Calculated properties

Within r2SCAN, H6PtZn (R-3) is found to have a ρ_calc of 6.476 g/cm^3, an average nearest-neighbour interatomic distance of 1.659 Å, a unit cell dimension a of 4.510 Å, a unit-cell parameter c of 11.64 Å and a mean Zn-site bond distance (CN = 6) of 1.810 Å.